Calculated properties

Within r²SCAN, a small hole polaron in SnCuEr3S7 (P63) is found to have a trapping energy of 0.17 eV, an energy level above the valence band maximum of 0.55 eV, a distortion energy E_dist of 0.38 eV and a migration barrier of 0.07 eV. A small hole polaron in La2O2Te (I4/mmm) was studied in r²SCAN (remark: no self-trapped carrier was found), where its trapping energy equals 0.00 eV.